DFT results

rhombohedral CsYS2 (R-3m, rhombohedral) was studied in DD-r2SCANH with spin-orbit coupling, where its difference between the lowest direct and fundamental band gaps (E_dir − Eg) in DD-r2SCANH equals 0.64 eV.
monoclinic BaSiO3 (P21, monoclinic) was studied in DD-r2SCANH with spin-orbit coupling, where its difference between the lowest direct and fundamental band gaps (E_dir − Eg) in DD-r2SCANH equals 0.33 eV.
Within DD-r2SCANH with spin-orbit coupling, PaOF3 (Cc) is found to have a difference between the lowest direct and fundamental band gaps (E_dir − Eg) in DD-r2SCANH of 0.05 eV.
CsInO2 (R-3m) was studied in DD-r2SCANH with spin-orbit coupling, where its difference between the lowest direct and fundamental band gaps (E_dir − Eg) in DD-r2SCANH equals 0.00 eV.
orthorhombic LaTaO4 was studied in DD-r2SCANH with spin-orbit coupling, where its difference between the lowest direct and fundamental band gaps (E_dir − Eg) in DD-r2SCANH equals 0.07 eV.
hexagonal MgGaSe2Br (P63mc, hexagonal) was studied in DD-r2SCANH with spin-orbit coupling, where its difference between the lowest direct and fundamental band gaps (E_dir − Eg) in DD-r2SCANH equals 0.00 eV.
orthorhombic Tl3TaO4 (Imm2, orthorhombic) was studied in DD-r2SCANH with spin-orbit coupling, where its difference between the lowest direct and fundamental band gaps (E_dir − Eg) in DD-r2SCANH equals 0.39 eV.
CsH2AsO4 (Fdd2) was studied in DD-r2SCANH with spin-orbit coupling, where its difference between the lowest direct and fundamental band gaps (E_dir − Eg) in DD-r2SCANH equals 0.00 eV.
KNbSe2 (P63/mmc) was studied in DD-r2SCANH with spin-orbit coupling, where its difference between the lowest direct and fundamental band gaps (E_dir − Eg) in DD-r2SCANH equals 0.27 eV.
LaSeBr (P21/c) was studied in DD-r2SCANH with spin-orbit coupling, where its difference between the lowest direct and fundamental band gaps (E_dir − Eg) in DD-r2SCANH equals 0.04 eV.
monoclinic TlSbP2Se6 (P21, monoclinic) was studied in DD-r2SCANH with spin-orbit coupling, where its difference between the lowest direct and fundamental band gaps (E_dir − Eg) in DD-r2SCANH equals 0.05 eV.
cubic Ba2LaSbO6 (Fm-3m, cubic) was studied in DD-r2SCANH with spin-orbit coupling, where its difference between the lowest direct and fundamental band gaps (E_dir − Eg) in DD-r2SCANH equals 0.00 eV.
tetragonal HgAu2O4 (I41/a, tetragonal) was studied in DD-r2SCANH with spin-orbit coupling, where its difference between the lowest direct and fundamental band gaps (E_dir − Eg) in DD-r2SCANH equals 0.00 eV.
Within DD-r2SCANH, rhombohedral ScAl(BO3)2 (R-3, rhombohedral) is found to have a difference between the lowest direct and fundamental band gaps (E_dir − Eg) in DD-r2SCANH of 0.32 eV.
beta-SbO2 (C2/c) was studied in DD-r2SCANH with spin-orbit coupling, where its difference between the lowest direct and fundamental band gaps (E_dir − Eg) in DD-r2SCANH equals 0.08 eV.
tetragonal KCuSe (I4/m, tetragonal) was studied in DD-r2SCANH with spin-orbit coupling, where its difference between the lowest direct and fundamental band gaps (E_dir − Eg) in DD-r2SCANH equals 0.00 eV.
orthorhombic Na5InO4 (Pmmn, orthorhombic) was studied in DD-r2SCANH with spin-orbit coupling, where its difference between the lowest direct and fundamental band gaps (E_dir − Eg) in DD-r2SCANH equals 0.00 eV.
Within DD-r2SCANH with spin-orbit coupling, NaLaS2 (R-3m) is found to have a difference between the lowest direct and fundamental band gaps (E_dir − Eg) in DD-r2SCANH of 0.45 eV.
Within DD-r2SCANH with spin-orbit coupling, monoclinic KSbO2 (C2/c, monoclinic) is found to have a difference between the lowest direct and fundamental band gaps (E_dir − Eg) in DD-r2SCANH of 0.00 eV.
monoclinic Sr2Sb2O2S3 (P2/c, monoclinic) was studied in DD-r2SCANH with spin-orbit coupling, where its difference between the lowest direct and fundamental band gaps (E_dir − Eg) in DD-r2SCANH equals 0.01 eV.
Within DD-r2SCANH with spin-orbit coupling, triclinic Cs3SbS2F4 (P1, triclinic) is found to have a difference between the lowest direct and fundamental band gaps (E_dir − Eg) in DD-r2SCANH of 0.00 eV.
BiSeI (Pnma) was studied in DD-r2SCANH with spin-orbit coupling, where its difference between the lowest direct and fundamental band gaps (E_dir − Eg) in DD-r2SCANH equals 0.05 eV.
Within DD-r2SCANH with spin-orbit coupling, orthorhombic GaSeBr (Pmn21, orthorhombic) is found to have a difference between the lowest direct and fundamental band gaps (E_dir − Eg) in DD-r2SCANH of 0.00 eV.
Within DD-r2SCANH with spin-orbit coupling, orthorhombic NaGa(CO3)(OH)2 (Imma, orthorhombic) is found to have a difference between the lowest direct and fundamental band gaps (E_dir − Eg) in DD-r2SCANH of 0.36 eV.